Calculations on Si₂Cl₆ on Si-terminated IrSi(011) (cell axes b < a < c) pre-covered with 5.1 F/nm² (1.57 nm² cell) with rev-vdW-DF2 yield a longest chlorine-silicon bond length in the adsorbate of 2.08 Å and a d_Si–Si of the adsorbed species of 2.37 Å.